First-principles data

rhombohedral Sc2SiTe in R-3m, No. 166; vdW-DF3-opt1 (remark: doubtful: it includes the strain energy of another functional's geometry); enthalpy of formation: -0.99 eV per atom
trigonal platinum ditelluride in P-3m1, No. 164; PBEsol; density of states within about 0.4 eV of the Fermi energy: 0.403 states/eV per atom
orthorhombic Si3CGe2 in Imm2, No. 44; r2SCAN; unit cell dimension a: 3.608 angstrom; lattice parameter b: 10.93 angstrom; cell parameter along the c axis: 5.155 angstrom
KLiMnCl6 in P312, (11-20) surface, 9.3 Å film; PBEsol; specific surface energy: 0.29 J/m^2